First-principles data

Ba2Ag4Au3In (space group P-4m2) | r2SCAN meta-GGA | states at the Fermi level 0.37 per eV per atom
La₂Pd₄ZnAl₃ (space group P4̄m2, tetragonal) | r2SCAN meta-GGA | states at the Fermi level 0.69 per eV per atom
MnPd₁₂Cu₆ (space group R3̄, rhombohedral) | r2SCAN meta-GGA | states at the Fermi level 0.82 per eV per atom
Tb₅Ge₃C (space group P6₃/mcm, hexagonal) | r2SCAN meta-GGA | states at the Fermi level 0.76 per eV per atom
PtSbSe (space group P2₁3, cubic) | r2SCAN meta-GGA | states at the Fermi level 0.44 per eV per atom
ZrTi5Ru6 (space group Immm) | r2SCAN meta-GGA | states at the Fermi level 0.21 per eV per atom
ZrNiAl₅ (space group P4/mmm, tetragonal) | r2SCAN meta-GGA | states at the Fermi level 0.31 per eV per atom
Ni₂IrCu (space group Cmmm, orthorhombic) | r2SCAN meta-GGA | states at the Fermi level 0.97 per eV per atom
PdPtIn₂ (space group Fm3̄m, cubic) | r2SCAN meta-GGA | states at the Fermi level 0.31 per eV per atom
Zr₂ZnSi₂ (space group C2/m, monoclinic) | r2SCAN meta-GGA | states at the Fermi level 0.25 per eV per atom
CsIn2ZrCl8 (space group P-1) | r2SCAN+rVV10 | states at the Fermi level 0.25 per eV per atom
TiFeIr₆ (space group P4/mmm, tetragonal) | r2SCAN meta-GGA | states at the Fermi level 0.73 per eV per atom
CaNi₂H₆ (space group P6/mmm, hexagonal) | r2SCAN meta-GGA | states at the Fermi level 0.20 per eV per atom
Sc₂FeC₂ (space group Pnma, orthorhombic) | r2SCAN meta-GGA | states at the Fermi level 0.35 per eV per atom
MnRuP (space group P6̄2m, hexagonal) | r2SCAN meta-GGA | states at the Fermi level 0.27 per eV per atom
Hf₂MnCu (space group P4/mmm, tetragonal) | r2SCAN meta-GGA | states at the Fermi level 0.71 per eV per atom